First-principles data

Crystal  Symmetry  System  Functional  Remark  Result
orthorhombic Pb₂CdS₂Se  Imm2, No. 44  +1.5% shear strain between [001] and [100]  HSE06  -  average nearest-neighbor distance ⟨d_NN⟩ 2.779 Å; shortest S–X distance (X in the first shell) 2.663 Å; maximum first-shell bond length around sulfur 3.094 Å
trigonal Sr₂SI₂  P-3m1, No. 164  -  rev-vdW-DF2  -  absorption index k at 193 nm 1.412
HfPtS4  P1  -  rev-vdW-DF2  -  formation energy per atom -1.03 eV/atom
monoclinic Al₂Ge₂O₇  C2/c, No. 15  -  GGA-PBEsol  doubtful  m_h* (harmonic average over directions) 4.426 m_0
tetragonal ordered Fe₂Ga₀.₅Al₂.₅  P4/mmm, No. 123  spins ferromagnetic  GGA-PBEsol  -  formation energy per atom -0.28 eV/atom
monoclinic Y₂TaMoCSi₂  Cm, No. 8  on the lattice of Y2CrMoCSi2  r²SCAN  -  average nearest-neighbor distance ⟨d_NN⟩ 2.247 Å; mean first-shell distance at the Ta site 2.001 Å
Cd3MgS2Te2  Pmm2  -  MN15-L  doubtful  m_h* (harmonic average over directions) 0.352 m_0
Mo2Fe3Ni4  C2/m  -  SevenNet-l3i5 (machine-learned potential)  -  cell volume per atom 12.0 Å3/atom
PdNi3  Imm2  no spin  LDA  doubtful: it includes the strain energy of another functional's geometry  ΔE relative to the ferromagnetic (FM) start 44.49 meV per Ni atom
cubic ordered Zn₀.₂₅Cd₀.₇₅S  P-43m, No. 215  -  HSE06  -  computed band gap E_g 2.34 eV
orthorhombic H₄CuO₂Cl₂  Pmna, No. 53  at 5 GPa  rev-vdW-DF2  -  net magnetization 0.11 μB per atom
monoclinic Rh₃Co₄Ni  Pm, No. 6  -  MACE-MPA-0 (machine-learned potential)  -  formation energy per atom 0.06 eV/atom
tetragonal Fe₄Co₃  I4/mmm, No. 139  at 12 GPa  GGA-PBEsol  -  ΔV/V_0 -4.852 %
orthorhombic Ru₃Ir₄Co  Amm2, No. 38  -  r²SCAN  doubtful: the cells may be in different spin or electronic states, so their differences needn't come from the stated change  electronic DOS in a window of about ±0.2 eV centered on the Fermi energy 1.027 states/eV per atom
monoclinic InZnI₃  C2/m, No. 12  -  rev-vdW-DF2  -  computed band gap E_g 2.38 eV
Ti5W  P6/mmm  -  EAM (force field)  -  G_H 45.43 GPa; polycrystalline Young's modulus (Hill) 122.4 GPa; elastic tensor component C11 231.8 GPa; elastic tensor component C12 117.7 GPa; elastic tensor component C13 65.02 GPa; elastic tensor component C33 244.6 GPa